Formula & Space group & Theory & Energy of formation [eV/atom] \\
\hline
Pd2AgSn intermetallic & P4/mmm & RPA@r²SCAN & -0.4 \\